Simulation summary

At the HSE06@PBE level, akimotoite (MgSiO3) in R-3 (-1% uniaxial strain along [0001]) shows a theoretical E$_g$ (direct) of 8.097 eV. In experiments on unstrained MgSiO3 (enstatite, Pbca), the band gap is 8.8 eV (300 K, normal-incidence specular reflectance).
At the PBE level, AuITe$_2$ in #51 (uniaxial [001] strain of +0.5%) shows a theoretical VBM–CBM gap of 0.0 eV.
According to PET-OMat-S (machine-learned potential), a sheet of LuNbSe4 (+0.75% uniaxial strain in its plane, at right angles to a shortest lattice vector) has an E$_{strained}$ − E$_{unstrained}$ of 0.373 meV atom⁻¹ and a uniaxial stress (tension positive) of 0.384 N/m.
At the PBE+D3(BJ) level, ordered W$_{0.25}$Mo$_{0.75}$S$_2$ in #44 ((010) biaxial strain, ε$_∥$ = -1.5%, ε$_⊥$ = 0) shows an E$_{strained}$ − E$_{unstrained}$ of 7.743 meV atom⁻¹ and an average in-plane normal stress (+ tensile, − compressive) of -4.633 GPa.
According to LDA+SOC, a nanosheet of lutetium telluride (LuTe$_3$) has an electron work function of 5.0 eV.
According to PBEsol, HgZnSe2 in P3m1 (on the lattice of HgZnS2) has a ⟨d$_{NN}$⟩ of 2.383 angstrom and an average of the 4 shortest interatomic distances from the Se site of 2.442 angstrom.
According to PBE, Ge2Sc2Te5 in Cm has a formation enthalpy of -0.7 eV per atom.
At the mBJ level, cadmium manganese selenide (CdMnSe$_2$) in #6 ((100) biaxial strain, ε$_∥$ = +3%, ε$_⊥$ = 0) shows a theoretical VBM–CBM gap of 2.1 eV.
At the PBEsol level, D0a AlCu$_3$ (-0.5% biaxial strain parallel to (010)) shows a density of states within about 0.2 eV of the Fermi energy of 0.329 states/eV per atom.
At the PBE level, hexagonal BaZrSe3 in P63/mmc (at 2 GPa) shows a softest optical mode frequency at q = 0 (negative if unstable) of -38.92 cm-1.
At the PBEsol level, LaYPt4Si4 in Cmmm shows a formation enthalpy of -1.1 eV per atom.
At the r2SCAN level, SSeTi in #164 (uniaxial [11$\bar{2}$0] strain of +1.6%) shows a density of states within about 0.2 eV of the Fermi energy of 0.206 states/eV per atom.